DFT results

Task: estimate the r2SCAN result for Ir2KO6 in P-31m.
Answer: density ρ 6.25 g/cm3, decomposition energy (negative if stable) 27 meV/atom, E_coh 4.56 eV/atom and density of states at the Fermi energy 0.13 per eV per atom

Task: estimate the r2SCAN+rVV10 result for Pd2Rh3 in R-3m.
Answer: current spin polarisation (positive for majority spin) 0.00 %, rms electron velocity at the Fermi level 4.53 10⁵ m/s, lowest Drude plasma frequency in any crystal direction 5.81 eV, resistivity–mean free path product 5.4 10⁻¹⁶ Ω m², best-axis resistivity scaling figure of merit ρ0 × λ 4.6 10⁻¹⁶ Ω m² and resistivity times electron mean free path along the axis where the product is largest 8.1 10⁻¹⁶ Ω m²

Q: What does HSE06+D3 give for Al2BiSb in I-42d?
A: The net spin moment is 0.00 Bohr magnetons per atom.

Task: estimate the HSE06 result for AgCl8Mn3 in C2/m (remark: or more, without spin-orbit coupling).
Answer: minimum vertical separation between the two lowest conduction bands near the CBM (HSE06) 3 eV and minimum vertical separation between the two lowest conduction bands near the CBM (HSE06, up to 5 eV) 5.00 eV

Task: estimate the r2SCAN result for AsSn in Pm-3m.
Answer: formation energy 0.32 eV/atom

Task: estimate the r2SCAN result for Bi3Sc4Se in Cmmm.
Answer: formation energy -1.05 eV/atom

Q: What does Boltzmann transport at a constant relaxation time (r2SCAN's bands fitted to HSE06's, with spin-orbit coupling) give for Ag2InGaS4 in I-4 (temperature: 600, bands: hse06, doping: 19)?
A: The thermoelectric power from the band structure alone for 10¹⁹ holes/cm³ at 600 K is 489 uV/K, the conductivity mass of holes (p = 10¹⁹ cm⁻³, T = 600 K) is 1.26 m₀, the Nv*K* (p-type, 10¹⁹ cm⁻³, 600 K) is 2.4, the power factor S²σ at optimal hole doping at 600 K for a relaxation time of 10 fs is 35.2 μW/(cm K²), the (S²σ)_max for hole doping along the highest-PF axis (CRTA, τ = 10 fs, T = 600 K) is 37.5 μW/(cm K²) and the ratio of the maximum p-type power factor along the best axis to the worst-axis power factor at the same carrier concentration and 600 K is 1.2.

Q: What does r2SCAN give for fcc Co?
A: The density ρ is 9.03 g/cm3, the decomposition energy (negative if stable) is 6 meV/atom, the E_coh is 4.73 eV/atom and the density of states at the Fermi energy is 0.62 per eV per atom.
Experiment gives it a density of 8.8 g/cm³ (fcc, 298 K) and a cohesive energy of 4.56 eV per atom (fcc, heat of atomization at 298 K).

Q: What does G₀W₀@PBEsol give for In3S2Se2 in C2/m (start: PBEsol)?
A: The G0W0/PBEsol hot-electron lifetime at 2 eV is 5.1 fs, the inelastic mean free path λ for electrons at 2 eV from one-shot GW with a PBEsol starting point is 2.0 nm, the PBEsol+G0W0 quasiparticle lifetime of holes 2 eV below the Fermi level is 9.5 fs, the hole IMFP at 2 eV from PBEsol-based G0W0 is 3.6 nm and the inelastic mean free path λ for electrons at 5 eV from one-shot GW with a PBEsol starting point is 1.1 nm.

Task: estimate the AMSET (on r2SCAN's bands) result for SrYCuS3 in Pnma (wavelength: 220, thickness: 2000, diameter: 50, bias: 3, gap: HSE06, bands: semilocal).
Answer: electron mobility (μe) in the PD 25.4 cm²/Vs and μp in the photodiode 10.5 cm²/Vs

Task: estimate the r2SCAN with the gap of HSE06, with independent particles result for Bi2Ca3 in P-3m1.
Answer: imaginary part of the film's refractive index at 193 nm 1.66 and film refractive index at 193 nm 0.83

Task: estimate the DD-r2SCANH with spin-orbit coupling result for Mg4Sb2O9 in P-3c1.
Answer: calculated electronic band gap 6.45 eV